Simulation summary

[r²SCAN] CaMoO4 [I41/amd], (101) surface, ending in Ca over 2 O: surface formation energy = 0.5 J m⁻²
[r²SCAN] monoclinic Sr₁₃Si₁₄O [C2/m], (001) facet, outermost layer half a layer of SrO, subsurface Si: surface formation energy = 0.8 J m⁻²